First-principles data

Formula  System  Functional  Result
wurtzite-phase AlN in which 25% of the cations are replaced by magnesium and 25% by hafnium, with the substituents filling neighboring basal cation layers one by one  stress-free, Al24Mg12Hf12N48 cell  r2SCAN+rVV10  V/N_cation 24.12 Å3; ratio of the c to the a lattice parameter 1.602; u_avg (wurtzite internal parameter) 0.3812
Co-substituted ZnO in the rocksalt structure (Co cation-site fraction 8.33%)  stress-free, one quasi-random Zn44Co4O48 cell  r2SCAN+rVV10  V/N_cation 19.22 Å3; N↑ − N↓ spin moment per cell, starting from parallel spins 12 Bohr magnetons
Zn and Sn co-doped wurtzite GaN (16.7% and 16.7% of cation sites, respectively)  stress-free, one quasi-random Ga32Zn8Sn8N48 cell, uniform polarization reversal through the layered hexagonal structure  r2SCAN+rVV10  cell volume per cation at the saddle point 23.54 Å3; c/a ratio in the transition-state geometry 1.420; calculated band gap (at the transition state) 0.7 eV
Al0.67Sc0.33N, layered hexagonal, buckling suppressed by constraint, Y dopant on 16.7% of cation sites  clamped to the wurtzite phase's (0001) plane at +1% biaxial strain, one quasi-random Al24Sc16Y8N48 cell  r2SCAN+rVV10  V/N_cation 23.53 Å3; ratio of the c to the a lattice parameter 1.337; half the trace of the in-plane stress tensor (tensile positive) -11.5 GPa
ferroelectric Pca21-phase Hf0.5Zr0.5O2 with uncompensated V_O (3.12% of O sites)  clamped to the polar phase's (001) plane at -2% biaxial strain, in its own lowest orientation, one quasi-random Hf16Zr16O62 cell  r2SCAN+rVV10  V/N_cation 33.41 Å3; half the trace of the in-plane stress tensor (tensile positive) 0.1 GPa
Si-substituted wurtzite ZnO (cation-site fraction 4.17%) with compensating cation vacancies (cation-site fraction 4.17%)  stress-free, one quasi-random Zn44Si2O48 cell, uniform polarization reversal through the layered hexagonal structure  r2SCAN+rVV10  cell volume per cation at the saddle point 22.10 Å3; c/a ratio in the transition-state geometry 1.303; calculated band gap (at the transition state) 1.3 eV